tetragonal AlAuCu₂ in P4/mmm (on the lattice of Pd2AuAl) was studied in SOGGA, where its computed energy gap equals 0.00 eV. Within r2SCAN+rVV10, ScInAl2N4 in Cmmm (at 6 GPa) is found to have a mean atomic volume of 10.1 A^3/atom. trigonal Pb₂Zr₃HfAs₂ in P-3m1 (P-3m1 order with 17% unlike pairs) was studied in DFT-HSE06 (remark: doubtful: it includes the strain energy of another functional's geometry), where its formation energy equals -0.75 eV per atom. cubic SnPtBa in P2₁3 was studied in PET-MAD-S 1.6 (machine-learned potential), where its mean atomic volume equals 30.5 A^3/atom.